We ran r2SCAN on AgBS2 [#15] and found that its shortest interatomic distance is 1.922 angstrom.